First-principles data

a-InGaZnO₄ (cooling rate 3 K/ps), Ga atom (bonded to 4 O; 2.70 Å from the defect) at interstitial H (charge +1; as a hydroxyl; nearest metals In at 2.6 Å, Zn at 2.6 Å, In at 2.6 Å, Ga at 2.7 Å and Zn at 2.9 Å); HSE06 on r2SCAN geometries (remark: such values missed their lab check; a learned potential made the glass; includes a lasting rearrangement of the glass); ⁷¹Ga QCC (C_Q) 17.2 MHz